Within r2SCAN+rVV10//rev-vdW-DF2, SiHN(CH3)2* → N(CH3)2* + SiH* on Co/Si-terminated CoSi2(110) (remark: not checked against measurements) is found to have a reaction energy with each species adsorbed separately of -0.91 eV.
Within r2SCAN+rVV10//rev-vdW-DF2, the surface reaction Al(C2H5)2(ads) + Ti(CH3)Cl3(ads) → Al(C2H5)2Cl(ads) + Ti(CH3)Cl2(ads) on Al-terminated Al3Ti(110) (remark: this method puts whole depositions too far uphill; may include the slab's own magnetism) is found to have a reaction energy with each species adsorbed separately of 0.30 eV.
Within rev-vdW-DF2, the SiH2I2* → SiHI2* + H* step on a NiSi(111) slab with Ni/Si termination and 1.3 iPr-amd per nm² already adsorbed (1.54 nm² cell, iPr-amd: N,N'-diisopropylacetamidinate) (remark: not checked against measurements; an adsorbed state may be short-lived) is found to have a reaction energy with each species adsorbed separately of -1.16 eV.
Within HSE06-D3(BJ)//r2SCAN+rVV10, the reaction Cl(g) + H* → HCl(g) (abstraction by a radical) at a surface Si atom on 4H-SiC(0001) with hydrogen surface termination (0.98 nm² cell) (remark: not checked against measurements) is found to have a ΔE from infinitely separated reactants to infinitely separated products of -0.62 eV, a ΔE (separated reactants → adsorbed products, before desorption) of -0.92 eV and an E_des of the gas-phase product of 0.31 eV.
The reaction SiH2Cl* → SiH2* + Cl* (decomposition of an adsorbed fragment; the group's Cl moves to a surface Ge atom that is three or more bonds from its site, and its Si atom bonds to a surface Ge atom that is two bonds from its site) at the two atoms of one dimer (Ge-SiH2Cl and Ge-Cl) on otherwise clean Ge(001)-2×1 with in-plane strain ε∥ = +1.5% (2.64 nm² cell) was studied in r2SCAN+rVV10 (remark: not checked against measurements; a state with two lone dangling bonds may have a lower, spin-polarized form), where its reaction energy ΔE equals 0.33 eV.
The reaction Al-O + HCl → Al-Cl + H-O of one molecule with one Al-O bond in amorphous Al2SiO5 (at one 1.91 Å bond picked as typical, with the attacked Al bonded to 6 O, and the leaving O to 3 Al at angles of 95° and 164° to the bond) was studied in rev-vdW-DF2 on r2SCAN+rVV10 geometries (remark: the same calculation in r2SCAN+rVV10 missed its lab check on reaction energies; a learned potential made the glass; other bonds change too; the search is unsure in glasses with a metal; the molecule falls apart with no barrier), where its reaction energy ΔE referenced to the isolated molecule and the bare glass, negative if favorable equals 1.11 eV.
the elementary step SiH2Cl2* → SiH2Cl* + Cl* on the Cl-precovered (9.2 per nm²) Si-terminated TaSi2(10-12) surface (1.53 nm² cell) was studied in rev-vdW-DF2 (remark: not checked against measurements; the surface itself rearranges; the layer rearranges into a lower form than its reference; it may split as it lands; the layer rearranges into a higher form than its reference, and a lower one may exist; an adsorbed state may be short-lived; the layer has a lower arrangement that the search missed; may include a further rebuilding of the surface; the layer is metastable), where its reaction energy with each species adsorbed separately equals 1.10 eV.
SiHI* → SiH* + I* on Si-terminated HfSi(210) (b < c < a) was studied in RPBE//rev-vdW-DF2 (remark: not checked against measurements), where its reaction energy with each species adsorbed separately equals -0.10 eV.
The etch step (*Si)SnF3 → *SiF + SnF2(g) (SnF2 leaving; once the site has reacted with 2 F2; Sn in place of the reacting Si atom) on Si(100)-(2×1), with one F on each dimer atom (1.18 nm² cell) was studied in RPBE//r2SCAN+rVV10 (remark: r2SCAN+rVV10 missed its lab check on desorption; may include the relief of strain in an etched pit), where its energy change on reaction to the separated products equals -1.12 eV and its desorption energy E_des of the volatile product equals 0.13 eV.
the dissociation of adsorbed Ru(cyclo[CH2CHCHCHCHCH]) into adsorbed Ru and adsorbed cyclo[CH2CHCHCHCHCH] on Ru(10-15) precovered with 11.8 O per square nanometre (1.35 nm² cell) was studied in r2SCAN+rVV10//rev-vdW-DF2 (remark: this method puts whole depositions too far uphill; the layer rearranges into a higher form than its reference, and a lower one may exist; an adsorbed state may be short-lived; the search may have missed a lower arrangement of the layer), where its reaction energy with each species adsorbed separately equals 0.38 eV.
The ligand transfer F* + Zn(acac)2 → acac* + ZnF(acac), which hands acac to a top Li atom (originally bonded to 5 F) on (100) facet of LiF (1.18 nm² cell) was studied in RPBE//r2SCAN+rVV10 (remark: not checked against measurements; the ligand ends on another atom), where its ΔEr from isolated reactants to desorbed products equals 1.62 eV.
The etch step *OH + *OH → *O + H2O(g) (H2O forming from OH and a neighbouring OH; once the site has reacted with 2 HF) on bare amorphous Al2O3 (at a site with one O that starts bonded to H at 0.97, Al at 1.86 and Al at 1.87 Å, whose 0.97 Å bond breaks, 1.11 nm² cell) was studied in HSE06-D3(BJ)//r2SCAN+rVV10 (remark: not checked against measurements; one patch of a glass that a learned potential made; the initial surface may have a lower form), where its energy change on reaction to the separated products equals 1.67 eV and its E(adsorbed products) − E(reactants), before desorption equals 1.22 eV.
The reaction Hf-O + HBr → Hf-Br + H-O of one molecule with one Hf-O bond in amorphous HfSiO4 (at one 1.99 Å bond picked for a low transition state, with the attacked Hf bonded to 5 O, and the leaving O to 1 Si and 1 Hf at an angle of 109° to the bond) was studied in PBE0-D3(BJ) on r2SCAN+rVV10 geometries (remark: the same calculation in r2SCAN+rVV10 missed its lab check on reaction energies; a learned potential made the glass; other bonds change too; the search is unsure in glasses with a metal; the attacked bond doesn't fully break), where its reaction energy ΔE referenced to the isolated molecule and the bare glass, negative if favorable equals -0.75 eV.
Within rev-vdW-DF2, the reaction N2O* → N2* + O* on Ir(111) precovered with 7.8 CO per nm² (1.03 nm² cell) (remark: not checked against measurements; the layer rearranges into a higher form than its reference, and a lower one may exist) is found to have a reaction energy with each species adsorbed separately of -2.03 eV.
The reaction La-O + NH3 → La-NH2 + H-O of one molecule with one La-O bond in non-crystalline La2Hf2O7 (at one 2.43 Å bond picked for a low transition state, with the attacked La bonded to 5 O, and the leaving O to 1 Hf and 2 La at angles of 118° and 129° to the bond) was studied in rev-vdW-DF2 on r2SCAN+rVV10 geometries (remark: the same calculation in r2SCAN+rVV10 missed its lab check on reaction energies; a learned potential made the glass; other bonds change too; the search is unsure in glasses with a metal; the attacked bond doesn't fully break), where its reaction energy ΔE referenced to the isolated molecule and the bare glass, negative if favorable equals 0.31 eV.
Within r2SCAN on r2SCAN+rVV10 geometries, the reaction Ge-S + NH3 → Ge-NH2 + H-S of one molecule with one Ge-S bond in non-crystalline GeS2 (at one 2.15 Å bond picked for a low transition state, with the attacked Ge bonded to 3 S, and the leaving S to 2 Ge at an angle of 105° to the bond) (remark: the same calculation in r2SCAN+rVV10 missed its lab check on reaction energies; a learned potential made the glass; other bonds change too; includes a settling of the glass itself) is found to have a reaction energy ΔE referenced to the isolated molecule and the bare glass, negative if favorable of -0.67 eV.
Within r2SCAN+rVV10//rev-vdW-DF2, surface decomposition of AlFI2* to AlI2* + F* on the Al termination of NiAl(100) (remark: this method puts whole depositions too far uphill; an adsorbate has partly split) is found to have a reaction energy with each species adsorbed separately of 0.03 eV.
Within rev-vdW-DF2, the reaction CpH* → cyclo[CCH2CHCHCH]* + H* on Hf/N-terminated HfN(100) (remark: not checked against measurements) is found to have a reaction energy with each species adsorbed separately of 0.70 eV.
decomposition of adsorbed CH3CO to adsorbed CH3 and adsorbed CO on Rh(111) with 11.9 preadsorbed O atoms per nm² (1.01 nm² cell) was studied in optB88-vdW//rev-vdW-DF2 (remark: not checked against measurements), where its reaction energy with each species adsorbed separately equals -0.37 eV.
the reaction Mo(HI)(NH)I* → Mo(NH)I* + HI* on Mo/N-terminated β-Mo2N(001) was studied in r2SCAN+rVV10//rev-vdW-DF2 (remark: this method puts whole depositions too far uphill; the program warned about an electronic state), where its reaction energy with each species adsorbed separately equals -0.33 eV.
The reaction Br* + H* → HBr(g) (recombinative desorption) at neighbouring atoms of two dimers in one row (Ge-Br and Sn-H) on Ge(001)-(2×1) with all other surface sites capped by H (2.56 nm² cell) was studied in RPBE//r2SCAN+rVV10 (remark: not checked against measurements), where its E_rxn to fully separated products equals 1.39 eV, its E_rxn, adsorbed final state, no desorption equals 1.40 eV and its desorption energy of the gas-phase product equals 0.00 eV.
The reaction Ga(C2H5)2* → GaC2H5* + H* + C2H4(g) (β-hydride elimination; the group's β H atom goes to a surface In atom that is bonded to its site) at two bonded surface atoms (In-H and P-Ga(C2H5)2) on otherwise clean (110)-oriented InP surface (1.47 nm² cell) was studied in rev-vdW-DF2//r2SCAN+rVV10 (remark: not checked against measurements), where its E_rxn to fully separated products equals 1.75 eV, its E_rxn, adsorbed final state, no desorption equals 1.51 eV and its desorption energy of the gas-phase product equals 0.24 eV.
Within rev-vdW-DF2//r2SCAN+rVV10, the reaction CoCp(CO)2 → Co(C5H5)(CO)* + CO* (dissociative adsorption) on bare Cu(100) (1.01 nm² cell) (remark: not checked against measurements) is found to have a reaction energy ΔE, separated reactants → product of -1.39 eV.
Within HSE06-D3(BJ)//r2SCAN+rVV10, the reaction Si-O-H* + SiH3(NiPr2) → Si-O-SiH3* + HNiPr2 (next cycle's ligand exchange; following O-H* + SiCl4 → O-SiCl3* + HCl and then O-SiCl3* + H2O → O-SiCl2(OH)* + HCl and then O-SiCl2(OH)* + H2O → O-SiCl(OH)2* + HCl and then O-SiCl(OH)2* + H2O → O-Si(OH)3* + HCl; the grafted Si is bonded to one O of the surface) on α-cristobalite SiO2(101) at a hydroxyl coverage of 4.9 nm⁻² (one OH per silanol Si) (1.63 nm² cell) (remark: not checked against measurements; the by-product is still bonded) is found to have a ΔE (separated reactants → adsorbed products, before desorption) of -0.68 eV and an E_des of the gas-phase product of 0.05 eV.